First-principles data

LaRhIrP2 (P4/nmm) / DFT (r2SCAN) / reflectance at 450 nm 39 % / reflectance at 550 nm 42 % / reflectance at 633 nm 47 % / reflectance at 650 nm 48 %
NiAu3Bi8 (R-3) / r2SCAN+rVV10 / DOS at EF 0.53 per eV per atom
Li3ErSb2 (P-3m1) / DFT (r2SCAN) / per-atom electron population of the occupied Er(5d) states 2.0 / per-atom electron population of the occupied Sb(5s) states 1.6 / mean energy of the filled antimony 5s states measured from the Fermi level -9.59 eV / per-atom electron population of the occupied Sb(5p) states 4.4 / mean energy of the filled antimony 5p states measured from the Fermi level -2.72 eV
Cs2Zr(AsO4)2 (P-3) / r2SCAN shifted to the HSE06 gap / refractive index at 589 nm (E ⊥ c) 1.69 / refractive index for 589 nm light polarised parallel to the c-axis 1.68
La3Zn2Ge4 (C2/m) / DFT (r2SCAN) / first-neighbor distance r(Zn–Ge) 2.42 Å / first-neighbor distance r(La–Zn) 3.22 Å / first-neighbor distance r(La–Ge) 3.25 Å
La4PtAsS2 (P2/m) / r2SCAN+rVV10 / bulk resistivity times mean free path along the axis where the product is largest 46.7 ×10⁻¹⁶ Ω m²
Co2ZnC (R3m) / DFT (r2SCAN) / CIELAB lightness L* 76 / CIELAB a* -2 / yellowness (b*) 6 / chroma (C*ab) 6
Ba3TiNb4O15 (Pc) / r2SCAN shifted to the HSE06 gap / energy at which direct absorption first reaches 1 per micrometre 4.41 eV / calculated optical absorption onset relative to Eg 0.71 eV / energy at which direct absorption first reaches 10 per micrometre 4.75 eV / direct optical absorption coefficient α at λ = 589 nm 0.00 per μm / ideal solar cell efficiency η (thickness L = 0.5 μm, direct absorption) 0.0 %